DFT results

- cesium triborate (P212121, no. 19): hybrid DFT (HSE06) calculated minimum direct band gap 7.25 eV, calculated E_gap with SO coupling 7.21 eV [experimental value: optical gap = 7.42 eV (absorption edge)]
- LiY(BH4)4 (P-42m): hybrid DFT (HSE06) calculated minimum direct band gap 7.25 eV, calculated E_gap with SO coupling 6.93 eV
- KPtO2 (Cmcm, no. 63): hybrid DFT (HSE06) calculated minimum direct band gap 1.68 eV
- Ho2SiO5 (P21/c): hybrid DFT (HSE06) (remark: 4f levels left out) calculated minimum direct band gap 6.70 eV
- Tl4V3F10 (I4/mmm): r2SCAN+U calculated minimum direct band gap 1.22 eV, calculated E_gap with SO coupling 1.00 eV
- sodium dithiophosphate (Pbca, no. 61): hybrid DFT (HSE06) calculated minimum direct band gap 4.65 eV, calculated E_gap with SO coupling 4.64 eV
- Cs2PdSe2 (Immm, no. 71): hybrid DFT (HSE06) calculated minimum direct band gap 2.39 eV, calculated E_gap with SO coupling 1.89 eV
- NaCr(SeO4)2 (C2/m, no. 12): hybrid DFT (HSE06) calculated minimum direct band gap 4.63 eV